Calculations on a silicon–tungsten defect pair (Si_{Hf}–W_{Hf}) in baddeleyite-type HfO2 (total magnetization (μB): 1 for q = +1, 2 for q = 0, metastable minimum for q = 0) with HSE06 yield a donor level (0/+) above Ev of 3.99 eV and a donor ionization energy (0/+) of 1.73 eV.